Computed values

We ran r2SCAN on a Ga atom (bonded to 4 O; 2.55 Å from the defect) at an O vacancy holding two H (charge 0; as two H on metals; the missing O was bonded to 2 Ga and 1 Zn; nearest metals Ga at 1.9 Å, Ga at 2.0 Å, Zn at 2.2 Å, Ga at 3.1 Å and Ga at 3.2 Å) in a-In–Ga–Zn–O with cation ratio In:Ga:Zn = 1:3:2 (remark: not checked against measurements; a learned potential made the glass; with the core hole its sign may differ) and found that its initial-state contribution to the Ga 1s binding energy shift from the average over Ga atoms in the defect-free film is -0.28 eV and its ΔE_B(Ga 1s, initial state) with respect to the same site in the defect-free cell is -0.03 eV.

When a Ga atom (bonded to 4 O; 3.55 Å from the defect) at an O vacancy holding one H (charge -1; as H on metal; the missing O was bonded to 2 In and 1 Ga; nearest metals Ga at 2.0 Å, In at 2.6 Å, In at 2.9 Å, Ga at 2.9 Å and Zn at 3.3 Å) in amorphous InGaZnO4 of low density (5.53 g/cm³) is calculated with r2SCAN (remark: not checked against measurements; a learned potential made the glass; metals trap two of the electrons, and in HSE06 such forms are almost never as stable as charge +1; without the cell's charged background, about 0.2 eV higher per unit of positive charge; with the core hole its sign may differ), the initial-state contribution to the Ga 1s binding energy shift from the average over Ga atoms in the defect-free film is -0.13 eV and the ΔE_B(Ga 1s, initial state) with respect to the same site in the defect-free cell is 0.06 eV.

When a Ga atom (bonded to 4 O; 3.85 Å from the defect) at an O vacancy (charge 0; the missing O was bonded to 3 Ga; nearest metals Ga at 1.3 Å, Ga at 1.8 Å, Ga at 1.9 Å, Ga at 3.2 Å and Ga at 3.4 Å) in a-Ga₂O₃ is calculated with r2SCAN (remark: not checked against measurements; a learned potential made the glass; includes a lasting rearrangement of the glass; with the core hole its sign may differ), the initial-state contribution to the Ga 1s binding energy shift from the average over Ga atoms in the defect-free film is -0.58 eV and the ΔE_B(Ga 1s, initial state) with respect to the same site in the defect-free cell is -0.95 eV.